Calculations on Ba2PCl [R-3m] with DFT-PBEsol yield an isotropic shear modulus μ (Hill approximation) of 17.20 GPa, a Hill-averaged Young's modulus of 43.52 GPa, an elastic stiffness constant C11 of 60.14 GPa, an elastic stiffness constant C12 of 19.86 GPa and an elastic stiffness constant C13 of 21.35 GPa.
With SevenNet-0 (machine-learned potential), we obtain for CoPb2 [I4/mcm] an isotropic shear modulus μ (Hill approximation) of 19.33 GPa, a Hill-averaged Young's modulus of 53.13 GPa, an elastic stiffness constant C11 of 96.54 GPa, an elastic stiffness constant C12 of 56.38 GPa, an elastic stiffness constant C13 of 55.97 GPa and an elastic stiffness constant C33 of 104.6 GPa.